Simulation summary

Task: estimate the r²SCAN result for monoclinic SrCuAlS3 (P2_1/m, #11).
Answer: mean Bader basin volume (Sr) 18.4 Å³, mean Bader basin volume (Cu) 11.7 Å³, mean Bader basin volume (Al) 5.0 Å³ and mean Bader basin volume (S) 27.1 Å³

Task: estimate the r2SCAN+rVV10 shifted to the HSE06 gap result for tetragonal Tl2HgSiSe4 (I-42m, #121).
Answer: calculated onset above band gap 0.64 eV, onset of direct absorption at 10 per μm 2.27 eV, direct absorption at 589 nm 4.5 per μm and efficiency of an ideal solar cell 0.5 μm thick by direct absorption 15.2 %